DFT results

According to r2SCAN, SmAg2Ge2 (I4/mmm) has a density of electronic states g(E) within roughly 0.2 eV on either side of the Fermi level of 1.160 states/eV per atom, an electron spin polarization in an energy window around E<sub>F</sub> of 76.77 % and a maximum local spin moment of 5.348 Bohr magnetons.
At the GLLB-SC level, In2S3 (R-3c) (+3.6% shear strain between [11-20] and [1-100]) shows a CBM effective mass of 0.12 m_e.
According to PBEsol, Cs<sub>2</sub>CdPb (Cmcm) has a θ<sub>D</sub> from elastic constants of 87.85 K.
At the HSE06 level, W<sub>3</sub>Pt (Pm-3n) shows an atomic volume of 16 Å³/atom.
According to r2SCAN, ordered Cd<sub>0.4</sub>Hg<sub>0.6</sub>S (R3m) (-2.4% strain applied along the [1-100] axis) has an atomic volume of 26 Å³/atom.
According to HSE06+D3, C6H11AuCl2S3 (P212121) (+2% uniaxial strain along [001]) has a computed band gap of 4.6 eV.
According to rSCAN, ScBiO3 (P-3m1) has a CBM effective mass of 0.56 m_e.
According to SCAN, K<sub>2</sub>CrCl<sub>2</sub>Br<sub>2</sub> (I4/mmm) has a magnetic moment of 0.6 μB per atom.
According to PBEsol, FrRb<sub>2</sub>TaTe<sub>4</sub> (P-42m) (P222 ordering, 67% unlike pairs) has an atomic volume of 44 Å³/atom.
At the r2SCAN level, Zr2CrWN4 (C2/m) shows a density of electronic states g(E) within roughly 0.2 eV on either side of the Fermi level of 0.190 states/eV per atom, an electron spin polarization in an energy window around E<sub>F</sub> of -13.48 % and a maximum local spin moment of 2.713 Bohr magnetons.
At the r2SCAN level, Sc<sub>3</sub>RuRh<sub>2</sub>Ga<sub>3</sub> (P-62m) shows an atomic volume of 17 Å³/atom.
At the PBEsol+DMFT level, HfCrRuAl (F-43m) shows a max. long-lived d moment (PM state) of 3.075 Bohr magnetons and a maximum short-time (τ = 0) d-shell moment of 3.372 Bohr magnetons.
According to LDA, C<sub>8</sub>H<sub>4</sub>Cl<sub>2</sub>N<sub>2</sub> (C2/c) (P = 1 GPa) has a computed band gap of 2.4 eV.
At the LDA level, WRu2Ni (P4/mmm) shows an atomic volume of 13 Å³/atom.
At the PBEsol level, Cu<sub>3</sub>ClI<sub>2</sub> (Imm2) shows a density ρ of 5.575 g/cm^3, an average nearest-neighbor distance of 2.408 Å, a length of lattice vector a of 4.096 Å, a cell parameter along the b axis of 12.28 Å and a lattice parameter c of 5.683 Å.
According to PBEsol, LiMgPdSn-type CrFeCoGe (biaxially strained by -1.6% in the (001) plane) has an orbital moment of the most magnetic element of -0.009 Bohr magnetons, a ΔE vs. the undeformed cell of 2.272 meV per atom and a direction-averaged in-plane stress σ<sub>ip</sub> (positive for tension) of -1.817 GPa.
According to PET-OMat-S (machine-learned potential), TiCo6Ge6 (P6/mmm) (-1.5% uniaxial strain along [0001]) has an atomic volume of 13 Å³/atom.
According to r2SCAN, SnGe<sub>11</sub> (C222) (biaxially strained by -1% in the (010) plane) has a ΔE vs. the undeformed cell of 2.188 meV per atom and a direction-averaged in-plane stress σ<sub>ip</sub> (positive for tension) of -1.466 GPa.
According to r2SCAN, Hf<sub>2</sub>Pt<sub>3</sub> (Cmcm) has an atomic volume of 18 Å³/atom.
At the HSE06 level, MgCdZnS3 (P63mc) shows a computed minimum direct band gap of 2.882 eV and a hole effective mass m<sub>h</sub>* harmonically averaged over directions of 0.674 m_e.
According to PET-OMAD-S (machine-learned potential), LaRuC<sub>2</sub> (P4<sub>1</sub>) has a B<sub>0</sub> of 162 GPa.
According to rVV10, C<sub>7</sub>H<sub>8</sub>N<sub>4</sub>Te (P2<sub>1</sub>) has a VRH shear modulus G of 3.44 GPa, a VRH Young's modulus of 9.05 GPa and a Poisson's ratio (Hill) of 0.315.
According to PBEsol, VPb (P2<sub>1</sub>3) (remark: without LO-TO splitting) has an ω<sub>max</sub>(Γ) of 251 cm⁻¹.
According to HSEsol, Sc<sub>5</sub>Ag<sub>4</sub>Cd (P4/mmm) has a density of electronic states g(E) within roughly 0.2 eV on either side of the Fermi level of 0.570 states/eV per atom.